DFT results

r²SCAN with semicore states gives the 36 In atoms in a-In–Ga–Zn–O with cation ratio In:Ga:Zn = 2:1:1 (defect-free, quenched sample 6) (remark: such values missed their lab check, which had only other elements; a learned potential made the glass) an average absolute nuclear quadrupole coupling constant C_Q of ¹¹⁵In across all sites of 223 MHz, a mean indium-115 quadrupolar coupling magnitude C_Q for the 14 atoms with 5 oxygen nearest neighbours of 234 MHz and a mean indium-115 quadrupolar coupling magnitude C_Q for the 21 atoms with 6 oxygen nearest neighbours of 221 MHz.
LAK on r²SCAN geometries gives the 24 In atoms in amorphous InGaZnO₄ generated with a cooling rate of 270 K/ps (defect-free, quenched sample 5) (remark: such values missed their lab check, which had only other elements; a learned potential made the glass) an average absolute nuclear quadrupole coupling constant C_Q of ¹¹⁵In across all sites of 212 MHz, a mean indium-115 quadrupolar coupling magnitude C_Q for the 14 atoms with 5 oxygen nearest neighbours of 231 MHz and a mean indium-115 quadrupolar coupling magnitude C_Q for the 9 atoms with 6 oxygen nearest neighbours of 174 MHz.